Calculated properties

[DD-r2SCAN] zinc-blende ZnS [F4̄3m], Hᵢ center, net spin 0 μB at charge +1 and 1 μB at charge 0 (remark: one charge is never the lowest (negative U)): charge-state transition level (+/0) referenced to the VBM = 2.88 eV, charge-state transition level (+/0) under the CBM = 1.06 eV
[r2SCAN meta-GGA] amorphous In-Zn oxide (In:Zn = 5:1), O atom (bonded to 3 In and 1 Zn; 2.74 Å from the defect) at an O vacancy holding one H (charge +1; as H on metal; the missing O was bonded to 2 In and 1 Zn; nearest metals Zn at 1.9 Å, In at 2.2 Å, In at 2.6 Å, Zn at 2.7 Å and In at 3.3 Å) (remark: such values missed their lab check; a learned potential made the glass; includes a lasting rearrangement of the glass): C_Q(¹⁷O) = 2.19 MHz, quadrupolar asymmetry parameter ηQ = 0.22
[ωB97X-D3(BJ)] product complex of the gas-phase protolysis Mo((CH3)3CN)2(N(CH3)2)2 + HI → Mo((CH3)3CN)2(N(CH3)2)I + HN(CH3)2, singlet: scissile Mo–N bond distance = 2.33 Å, MBO of the Mo–N bond that breaks in the reaction = 0.38, scissile H–I bond distance = 2.72 Å, MBO of the H–I bond that breaks in the reaction = 0.03, Mo–I distance (bond formed in the reaction) = 2.80 Å, bond order (Mayer) of the Mo–I bond formed on going from reactants to products = 0.83
[rev-vdW-DF2] unmodified rhodium (111), ordered monolayer of the phosphonic acid C12H27O3P (R-PO(OH)2 → RPO3H* + ½ H2, R = dodecyl), 4.6 molecules per nm², 2 per cell (remark: this kind of calculation missed its lab check; such changes were mostly too negative): work-function modification Δϕ due to the coating = -1.55 eV
[PBE0-D3(BJ)//ωB97X-D3(BJ)] gas-phase dissociative electron attachment e⁻ + LaCp2Br → LaCp2⁻ + Br (remark: not checked against measurements; a ground state's spin is unsure): thermochemical reaction threshold ΔE(0 K) = 4.24 eV
[HSE06 on r2SCAN+rVV10 geometries] Sc-P co-doped m-Hf₀.₅Zr₀.₅O₂ (P21/c), 9.38 cat% Sc and 9.38 cat% P, stress-free, one quasi-random Hf13Zr13Sc3P3O64 cell (remark: not checked against measurements): calculated energy band gap (counting any defect levels) = 5.14 eV
[r2SCAN+rVV10] bare 4H-SiC(11-20), etch step Br2(g) → Br (on 1 C and 1 Si) + Br (on 1 Si) (Br2 breaking its Br-Br bond), 1.07 nm² cell (remark: not checked against measurements): adsorption energy before reaction (negative if bound) = -1.41 eV, reaction energy from the separated reactants to the product = -2.17 eV, overall reaction energy of the same dissociative step from non-interacting reactants to the most stable final state found (which may not be bonded as written) = -3.24 eV
[PBE0-D3(BJ)/SMD//B3LYP-D4] H₃PO₄-mediated hydrolytic cleavage of the Si–Si bond of the silicon model cluster SiHF₂-SiH₃ in water, 3 further explicit waters, etchant at 1 mol/L, associative path (remark: this method missed its lab check; the change with temperature is unreliable): log10 of the Eyring rate constant per bond (s⁻¹) at 80 °C and 1 M etchant = -3.0, log10 of the Eyring rate constant per bond (s⁻¹) at 160 °C and 1 M etchant = -2.0
[optB88-vdW on rev-vdW-DF2 geometries] bare (110)-oriented RuAl surface, ordered monolayer of the thiol C12H23F3S (R-SH → RS* + ½ H2, R = 12,12,12-trifluorododecyl) (remark: this kind of calculation missed its lab check; r2SCAN+rVV10's magnetism here may be an artefact): grafting density that minimizes the energy per molecule (candidates 3.19 and 3.99) = 3.99 molecules/nm²
[DD-RSH-CAM] Ga₃AlP₄ [P4̄3m], Co_{Ga} center, an ordered alloy (remark: this method missed its lab check on levels): zero-phonon transition energy for electron capture by the q = 0 defect = 2.15 eV, structural relaxation energy after a defect of charge 0 captures an electron = 0.13 eV, mean phonon energy of the q → q − 1 electron-capture transition with q = 0 = 35 meV, S (Huang–Rhys, lower bound) for e⁻ capture at q = 0 = 3.6, configuration-coordinate crossing-point barrier for electron capture by the 0 charge state = 8.03 eV, luminescence band maximum for radiative capture of an electron by the defect with charge 0 = 2.02 eV
[r2SCAN on PBEsol geometries] Pt [Fm3̄m], Pt-site Os impurity at the 60° dislocation (b = 1/2⟨110⟩), Burgers vector 1/2⟨110⟩, line along ⟨110⟩, glide plane (111), one defect per 8.3 Å of line (remark: this method missed its lab check in other metals; only the best place tried, as it's hardly bound or is repelled): dislocation binding energy Eb (Eb > 0 means attraction) = -0.01 eV
[PW6B95-D3(BJ)//ωB97X-D3(BJ)] gas-phase protolysis Ru(CH2CHCH2)2(cod) + HCl → Ru(CH2CHCH2)(cod)Cl + CH3CHCH2, cod: 1,5-cyclooctadiene (remark: the same calculation in ωB97M-V missed its lab check on transition metals' reaction enthalpies): ΔH of reaction at 298 K = -15.8 kJ/mol